DFT results

the gas-phase dissociative electron attachment e⁻ + CoCp(CO)2 → Co(CO)2⁻ + Cp by B2GP-PLYP-D3(BJ)//ωB97X-D3(BJ) (remark: not checked against measurements; the double hybrid and the other functionals disagree; a ground state's spin is unsure) -> E$_{th}$ (thermochemical, 0 K) 4.29 eV
appearance of F⁺ from gaseous TiFCl under electron impact (co-products: TiCl + 2 e⁻) by CCSD(T)//ωB97X-D3(BJ) (remark: not checked against measurements) -> E$_{th}$ (thermochemical, 0 K) 23.88 eV
formation of the CF$_3$CHFCF$_2$⁺/F⁻ ion pair in electron collisions with free CF$_3$CHFCF$_3$ molecules, parent molecule: 1,1,1,2,3,3,3-heptafluoropropane by PBE0-D3(BJ)//ωB97X-D3(BJ) (remark: not checked against measurements) -> E$_{th}$ (thermochemical, 0 K) 10.62 eV
appearance of Br⁺ from gaseous SiF$_3$Br under electron impact (co-products: SiF$_3$ + 2 e⁻) by PBE0-D3(BJ)//ωB97X-D3(BJ) (remark: not checked against measurements) -> E$_{th}$ (thermochemical, 0 K) 15.91 eV
gas-phase dissociative ionization e⁻ + In(NMe3) → In + NMe3⁺ + 2 e⁻ by CCSD(T)//ωB97X-D3(BJ) (remark: not checked against measurements) -> E$_{th}$ (thermochemical, 0 K) 8.21 eV
gas-phase reaction e + MoCl(CO)2 → Mo(CO)2 + Cl⁺ + 2e by ωB97M-V//ωB97X-D3(BJ) (remark: not checked against measurements; a ground state's spin is unsure) -> E$_{th}$ (thermochemical, 0 K) 17.45 eV
gas-phase dissociative ionization e⁻ + TaCl4(NEtMe) → TaCl3(NEtMe)⁺ + Cl + 2 e⁻ by B2GP-PLYP-D3(BJ)//ωB97X-D3(BJ) (remark: not checked against measurements) -> E$_{th}$ (thermochemical, 0 K) 10.10 eV
neutral loss of SiH$_3$ on electron ionization of gaseous Co(SiH$_3$)(CO) (products: Co(CO)⁺ + SiH$_3$ + 2 e⁻) by CCSD(T)//ωB97X-D3(BJ) (remark: not checked against measurements) -> E$_{th}$ (thermochemical, 0 K) 9.60 eV
appearance of Cl⁺ from gaseous MoHCl under electron impact (co-products: MoH + 2 e⁻) by ωB97M-V//ωB97X-D3(BJ) (remark: not checked against measurements) -> E$_{th}$ (thermochemical, 0 K) 16.94 eV
gas-phase dissociative electron attachment e⁻ + ZrCl2(OiPr) → ZrCl(OiPr) + Cl⁻ by B2GP-PLYP-D3(BJ)//ωB97X-D3(BJ) (remark: not checked against measurements; a ground state's spin is unsure) -> E$_{th}$ (thermochemical, 0 K) 1.92 eV
ionizing electron–AgCl(C$_2$H$_4$) collision producing AgCl + C$_2$H$_4$⁺ + 2e in the gas phase by B2GP-PLYP-D3(BJ)//ωB97X-D3(BJ) (remark: not checked against measurements) -> E$_{th}$ (thermochemical, 0 K) 11.47 eV
gas-phase ion-pair formation e⁻ + Mo(MeCp)(CO) → Mo(CO)⁺ + MeCp⁻ + e⁻ by B2GP-PLYP-D3(BJ)//ωB97X-D3(BJ) (remark: not checked against measurements; a ground state's spin is unsure; spin-contaminated) -> E$_{th}$ (thermochemical, 0 K) 9.12 eV